With HSE06 on r2SCAN geometries, we obtain for an O atom (bonded to 3 In and 1 Zn; 3.17 Å from the defect) at an O vacancy holding one H (charge +1; as H on metal; the missing O was bonded to 3 In and 1 Zn; nearest metals In at 1.9 Å, In at 2.5 Å, In at 2.5 Å, Zn at 2.6 Å and In at 3.3 Å) in amorphous 5:1:3 indium-gallium-zinc oxide (remark: such values missed their lab check; a learned potential made the glass; includes a lasting rearrangement of the glass) a ¹⁷O quadrupole coupling C_Q (eQV_zz/h) of 3.57 MHz.

Calculations on an O atom (bonded to 3 In and 1 Zn; 3.03 Å from the defect) at interstitial H (charge -1; as H on metal; nearest metals In at 1.9 Å, Zn at 1.9 Å, Zn at 3.0 Å, In at 3.1 Å and In at 3.3 Å) in amorphous 5:1:6 indium-gallium-zinc oxide with r²SCAN (remark: such values missed their lab check; a learned potential made the glass; usually not the lowest form at this charge) yield a ¹⁷O quadrupole coupling C_Q (eQV_zz/h) of -3.78 MHz and a quadrupolar asymmetry of 0.57.

Calculations on an O atom (bonded to 1 In and 2 Zn; 2.32 Å from the defect) at interstitial H (charge +1; as a hydroxyl; nearest metals Zn at 2.4 Å, Ga at 2.5 Å, Zn at 2.7 Å, Zn at 3.3 Å and Zn at 3.3 Å) in a-InGaZnO₄ (low density, 4.75 g/cc) with HSE06 on r2SCAN geometries (remark: such values missed their lab check; a learned potential made the glass; includes a lasting rearrangement of the glass) yield a ¹⁷O quadrupole coupling C_Q (eQV_zz/h) of 4.72 MHz.

Calculations on an O atom (bonded to 2 In and 1 Ga at 1.88 to 2.18 Å) in amorphous 2:2:1 indium-gallium-zinc oxide (quenched structure 1, no defects) with r2SCAN with semicore states (remark: such values missed their lab check; a learned potential made the glass) yield a ¹⁷O quadrupole coupling C_Q (eQV_zz/h) of 4.97 MHz.

Calculations on an O atom (bonded to 3 Ga at 1.88 to 1.95 Å) (the lower in coupling of 2 such) in amorphous ternary oxide containing indium and gallium in a mole ratio of 1 to 5 (quenched structure 2, no defects) with LAK on r2SCAN geometries (remark: such values missed their lab check; a learned potential made the glass) yield a ¹⁷O quadrupole coupling C_Q (eQV_zz/h) of 4.05 MHz.

With HSE06 on r2SCAN geometries, we obtain for an O atom (bonded to 4 Zn at 1.89 to 2.03 Å) in amorphous ternary oxide containing indium and zinc in a mole ratio of 1 to 2 (quenched structure 2, no defects) (remark: such values missed their lab check; a learned potential made the glass) a ¹⁷O quadrupole coupling C_Q (eQV_zz/h) of 1.09 MHz.

Calculations on an O atom (bonded to 1 Ga and 2 Zn; 2.81 Å from the defect) at interstitial H (charge -1; as H on metal; nearest metals Zn at 1.7 Å, In at 1.9 Å, Zn at 3.2 Å, Ga at 3.3 Å and Ga at 3.3 Å) in amorphous In-Ga-Zn oxide (In:Ga:Zn = 1:1:2) with LAK on r2SCAN geometries (remark: such values missed their lab check; a learned potential made the glass; usually not the lowest form at this charge) yield a ¹⁷O quadrupole coupling C_Q (eQV_zz/h) of 3.64 MHz.

With HSE06 on r2SCAN geometries, we obtain for an O atom (neighbours Ga at 1.77 Å (which has 4 O), Ga at 1.94 Å (3 O), Ga at 1.95 Å (6 O); 3.23 Å from the defect) at an O vacancy (charge 0; the missing O was bonded to 3 Ga; nearest metals Ga at 1.7 Å, Ga at 1.9 Å, Ga at 3.1 Å, Ga at 3.2 Å and Ga at 3.7 Å) in amorphous Ga2O3 (remark: such values missed their lab check; a learned potential made the glass; includes a lasting rearrangement of the glass) a ¹⁷O quadrupole coupling C_Q (eQV_zz/h) of 5.13 MHz and a quadrupolar asymmetry of 0.39.